Within HSE06, the (110) surface of Ca3LaGe2 in Pmc21 (12.7 Å film) (remark: doubtful: it includes the strain energy of another functional's geometry) is found to have a surface formation energy of 0.86 J/m2.

The (311) surface plane of TaW in #227 (7.7-Å-thick slab) was studied in PBEsol, where its surface formation energy equals 3.66 J/m2.